Task: estimate the DFT-r2SCAN result for the 99Ru Mössbauer effect in Ru₅ScY₂B₂ in P4/mbm, tetragonal.
Answer: average isomer shift relative to Ru metal -0.22 mm/s

Task: estimate the r2SCAN+rVV10 result for BeTl₃Cl₅ in I4/mcm, tetragonal.
Answer: energy above the convex hull 0.0 meV per atom, cohesive energy per atom 3.37 eV/atom, D_calc 5.65 g/cm^3 and heat of formation with spin-orbit effects included -1.360 eV/atom

Q: What does r2SCAN+rVV10 give for C15H16ClCuN3O2 in P-1?
A: The effective density of states at the valence band edge at room temperature is 8.1e+20 per cm³, the energy separation to the next valence band of the same spin is 0.00 eV and the E_VBM − E_VBM(opposite spin) is 0.20 eV.

Task: estimate the DFT-r2SCAN result for V2WFe in Pmma.
Answer: magnetisation μ_0M 0.14 T and Fermi-level spin polarization 35 %

Task: estimate the DFT-r2SCAN result for Ba3Ir2Ga in P21/c.
Answer: first-neighbor distance r(Ir–Ga) 2.42 angstrom and first-neighbor distance r(Ba–Ir) 3.03 angstrom

Q: What does DFT-r2SCAN give for Sr2Pd4Sn3Si in P-4m2?
A: The imaginary dielectric function ε_2 (interband only) at 0.5 eV is 47, the imaginary dielectric function ε_2 (interband only) at 0.75 eV is 63, the imaginary dielectric function ε_2 (interband only) at 1 eV is 34, the imaginary dielectric function ε_2 (interband only) at 1.25 eV is 27, the imaginary dielectric function ε_2 (interband only) at 1.5 eV is 18 and the imaginary dielectric function ε_2 (interband only) at 2 eV is 8.3.

Task: estimate the r2SCAN+rVV10 shifted to the HSE06 gap result for Rb2CaHfTe4 in P2/m.
Answer: calculated offset of the absorption onset above the band gap 0.10 eV, lowest photon energy with direct absorption coefficient α_dir ≥ 10 μm⁻¹ 2.45 eV, direct optical absorption coefficient α at λ = 589 nm 0.94 per μm and theoretical maximum power conversion efficiency of a 0.5 μm thick solar cell from direct absorption 24.6 %

Q: What does DFT-r2SCAN give for MnNbB in Pmma, orthorhombic?
A: The mean atomic volume is 11.5 Å³/atom.

Q: What does r2SCAN+rVV10 give for In₂Eu₃P₄ in Pnnm, orthorhombic?
A: The imaginary dielectric function ε_2 (interband only) at 0.5 eV is 10, the imaginary dielectric function ε_2 (interband only) at 0.75 eV is 12, the imaginary dielectric function ε_2 (interband only) at 1 eV is 9.9, the imaginary dielectric function ε_2 (interband only) at 1.25 eV is 6.7, the imaginary dielectric function ε_2 (interband only) at 1.5 eV is 4.8 and the imaginary dielectric function ε_2 (interband only) at 2 eV is 4.1.

Q: What does DFT-r2SCAN give for TiMnSi in Pnma?
A: The elastic stiffness C44 is 110 GPa, the elastic stiffness C55 is 98.7 GPa and the elastic stiffness C66 is 128 GPa.

Q: What does r2SCAN+rVV10 give for C₈H₁₀BaN₄O₈ in P-1, triclinic?
A: The first-neighbor distance r(O–H) is 0.98 angstrom, the first-neighbor distance r(N–H) is 1.04 angstrom, the first-neighbor distance r(C–H) is 1.08 angstrom, the first-neighbor distance r(C–O) is 1.24 angstrom and the first-neighbor distance r(Ba–O) is 2.69 angstrom.

Task: estimate the r2SCAN+U result for Cr₂AmP₄O₁₄ in P-1, triclinic.
Answer: EFG tensor eigenvalue V_zz for Cr 0.61 ×10²¹ V/m², Cr-site field-gradient asymmetry parameter 0.32, magnitude of the Cr quadrupole coupling constant 2.23 MHz and highest ν_NQR(Cr) 1.13 MHz